Simulation summary

| Formula | System | Functional | Remark | Largest harmonic wavenumber of the hydrogen vibrations [cm-1] | QTAIM charge of H [e] |
|---|---|---|---|---|---|
| hydrogen interstitial in a-SnO2 | defect charge -1, Sn–H bond of 1.71 Å, H to nearest O 2.68 Å | r2SCAN meta-GGA | a learned potential made the glass; this method's wavenumbers just missed their lab check | 1916 | -0.29 |